Simulation summary

With GGA-PBEsol, we obtain for Co2RuSn (Fm-3m) a volume per atom of 13.5 Å^3/atom.